First-principles data

ZnTe (zinc telluride) [F-43m, no. 216], (110) face, 13.1 Å film
functional: GGA-PBEsol
electron affinity: 3.75 eV
measured: ZnTe (zincblende, F-43m): electron affinity 3.53 eV